Computed values

We ran r2SCAN+rVV10 on tetragonal MgSn3Te4 (P4/mmm) and found that its root-mean-square displacement of magnesium along the c axis at 298 K is 0.122 Å, its u_rms,⊥c(Mg, 298 K) is 0.195 Å, its root-mean-square displacement of tin along the c axis at 298 K is 0.131 Å, its u_rms,⊥c(Sn, 298 K) is 0.118 Å, its root-mean-square displacement of tellurium along the c axis at 298 K is 0.108 Å and its u_rms,⊥c(Te, 298 K) is 0.107 Å.
We ran r2SCAN+U on rhombohedral MgNi4O8 (R-3m) and found that its phonon contribution to the Helmholtz free energy (T = 50 K) is 82 meV/atom, its phonon contribution to the Helmholtz free energy (T = 100 K) is 81 meV/atom, its phonon contribution to the Helmholtz free energy (T = 200 K) is 77 meV/atom, its phonon contribution to the Helmholtz free energy (T = 298 K) is 66 meV/atom, its phonon contribution to the Helmholtz free energy (T = 600 K) is 1 meV/atom and its phonon contribution to the Helmholtz free energy (T = 1000 K) is -139 meV/atom.